DFT results

ScOF (P41212), P substituting for O, 1 in 16 by LDA (remark: doubtful: it includes the strain energy of another functional's geometry) -> substitution energy 8.20 eV
P2SrZn2 (I4/mmm), aluminum-on-zinc substitution (AlZn), 1 out of 10 by PBEsol -> substitution energy 0.10 eV
Ta2PdSe6 (C2/m), Nb substituting for Ta, 1 in 6 by revTPSS (remark: doubtful: it includes the strain energy of another functional's geometry) -> substitution energy -0.16 eV
CIn2La6 (Fm-3m), cadmium-on-indium substitution (CdIn), 1 out of 8 by PBEsol -> substitution energy 0.80 eV